DFT results

crystal; symmetry; method; result
CsNSe; Amm2; r²SCAN; "calculated density 4.419 g/cm^3; mean nearest-neighbor separation 2.173 Å; lattice parameter a 3.769 Å; cell parameter along the b axis 6.134 Å; lattice parameter c 7.344 Å; avg. 1NN shell distance (Se site) 1.709 Å"
CuPt-ordered InGaSb2; -; DFT-LDA; average volume per atom 31.1 Å3/atom